Q: What does PBE+U give for orthorhombic Eu2Sr3Sn2As6 (Pbam, #55)?
A: The volume is 29.4 A^3/atom.